Computed values

At the r2SCAN + T-matrix and Boltzmann transport level, the Sb_In defect in rhombohedral indium gallium zinc oxide (space group R3m) (ordered host, defect charge +2, defect density 1E20/cm³, carrier scattering of phonons omitted, direction-averaged) (remark: this method missed its lab check on dopants that give free carriers; the real, disordered material conducts heat much less well) shows a lattice thermal conductivity at 300 K with defect scattering from the mass difference only of 24.7 W m⁻¹ K⁻¹. According to r2SCAN + T-matrix and Boltzmann transport, the P_i defect in aluminum nitride (q = -1, without phonon-carrier scattering, orientational average) (remark: this method missed its lab check on dopants that give free carriers; the defect's scattering is probably a little low; rough, as it's largely extrapolated to long waves) has a lattice thermal conductivity at 300 K for a defect concentration of 1 × 10²¹ cm⁻³ of 23.9 W m⁻¹ K⁻¹. According to r2SCAN + T-matrix and Boltzmann transport, B on C's site in 3C-SiC (space group F-43m) (charge -1, no free-carrier scattering, 1e20 defects/cm³) (remark: this method missed its lab check on dopants that give free carriers; the defect's scattering is probably a little low; the change in the bonds probably reaches beyond the atoms calculated) has a lattice thermal conductivity at 300 K with defect scattering from force-constant changes only of 453 W m⁻¹ K⁻¹. According to PBEsol (partly with r2SCAN force constants) + T-matrix and Boltzmann transport, the P_Si defect in beta-silicon nitride (q = +1, without phonon-carrier scattering, orientational average) (remark: the same calculation in r2SCAN missed its lab check on dopants that give free carriers; the defect's scattering is probably a little low; this method makes the pure crystal's conductivity far too high) has a lattice heat conductivity for 1 × 10¹⁷ defects per cubic centimetre at 300 K of 163 W m⁻¹ K⁻¹, a κph (T = 300 K, n_def = 1 × 10¹⁸ cm⁻³) of 163 W m⁻¹ K⁻¹, a κ_lat(300 K) at a defect concentration of 1×10¹⁹ cm⁻³ of 161 W m⁻¹ K⁻¹, a κph (T = 300 K, N_def = 1 × 10²⁰ cm⁻³) of 150 W m⁻¹ K⁻¹ and a lattice thermal conductivity at 300 K for a defect concentration of 1 × 10²¹ cm⁻³ of 102 W m⁻¹ K⁻¹. According to HSE06 (partly with r2SCAN force constants) + T-matrix and Boltzmann transport, aluminum vacancies in sapphire (alumina) (-3 charge state, 1 × 10²⁰ defects per cm³, excluding scattering by free carriers, isotropic average) (remark: the same calculation in r2SCAN missed its lab check on dopants that give free carriers; the defect's scattering is probably a little low; the change in the bonds probably reaches beyond the atoms calculated; a lower structure may have been missed; this charge state may not be the stable one) has a lattice thermal conductivity κL at 300 K for a boundary mean free path of 20 nm of 10.1 W m⁻¹ K⁻¹, a lattice thermal conductivity κL at 300 K for a boundary mean free path of 100 nm of 15.8 W m⁻¹ K⁻¹ and a lattice thermal conductivity κL at 300 K for a boundary mean free path of 1000 nm of 23.4 W m⁻¹ K⁻¹. At the HSE06 (partly with r2SCAN force constants) + T-matrix and Boltzmann transport level, Al on B's site in BN (space group F-43m) (neutral, 1e20 defects/cm³) (remark: the same calculation in r2SCAN missed its lab check) shows a lattice thermal conductivity at 300 K with defect scattering from the mass difference only of 592 W m⁻¹ K⁻¹ and a lattice thermal conductivity at 300 K with defect scattering from force-constant changes only of 599 W m⁻¹ K⁻¹. According to PBEsol (partly with r2SCAN force constants) + T-matrix and Boltzmann transport, the As_Ga defect in corundum-type gallium oxide (with 1 × 10²⁰ cm⁻³ of charge-neutral defects) (remark: the same calculation in r2SCAN missed its lab check; may not be converged in the phonon mesh) has a κL (⊥ c, 300 K) of 13.9 W m⁻¹ K⁻¹ and a c-axis lattice thermal conductivity κL at 300 K of 14.5 W m⁻¹ K⁻¹. According to PBEsol (partly with r2SCAN force constants) + T-matrix and Boltzmann transport, the N_C defect in cubic carbon (space group Fd-3m) ([defect] = 1×10²⁰ cm⁻³, q = -1, ignoring scattering from mobile carriers) (remark: the same calculation in r2SCAN missed its lab check on dopants that give free carriers; from a small supercell, whose images affect the defect strongly) has a lattice thermal conductivity at 300 K with defect scattering from the mass difference only of 2220 W m⁻¹ K⁻¹ and a lattice thermal conductivity at 300 K with defect scattering from force-constant changes only of 969 W m⁻¹ K⁻¹. At the PBEsol (partly with r2SCAN force constants) + T-matrix and Boltzmann transport level, Cl on P's site in zinc-blende BP (space group F-43m) (charge +2, no free-carrier scattering, 1e20 defects/cm³) (remark: the same calculation in r2SCAN missed its lab check on dopants that give free carriers; from a small supercell, whose images affect the defect strongly) shows a lattice thermal conductivity at 300 K with defect scattering from the mass difference only of 478 W m⁻¹ K⁻¹ and a lattice thermal conductivity at 300 K with defect scattering from force-constant changes only of 183 W m⁻¹ K⁻¹. At the HSE06 (partly with r2SCAN force constants) + T-matrix and Boltzmann transport level, the K_Mg defect in magnesium oxide (q = -1, without phonon-carrier scattering) (remark: the same calculation in r2SCAN missed its lab check on dopants that give free carriers; the defect's scattering is probably a little low) shows a lattice heat conductivity for 1 × 10¹⁷ defects per cubic centimetre at 300 K of 54.8 W m⁻¹ K⁻¹, a κph (T = 300 K, n_def = 1 × 10¹⁸ cm⁻³) of 54.7 W m⁻¹ K⁻¹, a κ_lat(300 K) at a defect concentration of 1×10¹⁹ cm⁻³ of 53.0 W m⁻¹ K⁻¹, a κph (T = 300 K, N_def = 1 × 10²⁰ cm⁻³) of 43.6 W m⁻¹ K⁻¹ and a lattice thermal conductivity at 300 K for a defect concentration of 1 × 10²¹ cm⁻³ of 24.5 W m⁻¹ K⁻¹. At the PBEsol (partly with r2SCAN force constants) + T-matrix and Boltzmann transport level, the Ni_i defect in germanium (with 1 × 10²⁰ cm⁻³ of charge-neutral defects) (remark: the same calculation in r2SCAN missed its lab check; the host's gap nearly or wholly closes in this functional; rough, as an atom is too loosely held to be harmonic; sensitive to a small gap between the defect's levels) shows a phonon thermal conductivity at 300 K including only the defect's force-constant perturbation and not its mass of 37.7 W m⁻¹ K⁻¹. According to r2SCAN + T-matrix and Boltzmann transport, the P_In defect in indium arsenide ([defect] = 1×10²⁰ cm⁻³, q = +2, ignoring scattering from mobile carriers) (remark: this method missed its lab check on dopants that give free carriers; the host's gap nearly or wholly closes in this functional) has a lattice thermal conductivity at 300 K with defect scattering from the mass difference only of 19.6 W m⁻¹ K⁻¹.